DFT results

free-standing (001) slab of antipolar orthorhombic (Pbca) ZrO2 with 6 cation layers, Miller indices referred to a 10.1 × 5.3 × 5.1 Å cell, under +1.5% biaxial strain, clean surfaces by r2SCAN+rVV10 (remark: not checked against measurements) => surface energy σ (mean of both faces, relative to the equally strained crystal) 2.0 J/m², energy with respect to strain-free monoclinic bulk (P21/c) 601.5 meV per cation, bulk energy difference ΔE (equally strained parent crystal minus unstrained monoclinic P21/c) 43.2 meV per cation, abs. face-to-face vacuum-level offset 0.00 eV
vacuum-separated Hf0.5Zr0.5O2 (001) slab containing 6 cation planes and constructed from the non-centrosymmetric orthorhombic structure (space group Pca2_1), polar axis c, Hf and Zr in alternate planes, at +1.5% biaxial strain, with 1 × (OH⁻ added on the positive face and H⁺ added on the negative face) per 27 Å² cell by r2SCAN+rVV10 (remark: not checked against measurements) => surface energy σ (mean of both faces, relative to the equally strained crystal and free H2O at 0 K) 1.4 J/m², energy relative to the bulk monoclinic (P21/c) phase without strain and free H2O at 0 K 470.9 meV per cation, bulk energy difference ΔE (equally strained parent crystal minus unstrained monoclinic P21/c) 61.0 meV per cation
unsupported 5-cation-layer HfO2 (-111) slab cleaved from the monoclinic P21/c phase, with 5 adsorbed H2O per face in a 44 Å² surface unit cell by one-shot HSE06 on r2SCAN+rVV10 orbitals and geometries (remark: the same calculation in r2SCAN+rVV10 missed its lab check) => surface energy σ (mean of both faces, relative to the crystal and free H2O at 0 K) -0.5 J/m², ΔE per adsorbed H2O with respect to the clean film (negative when adsorption is favored) -0.889 eV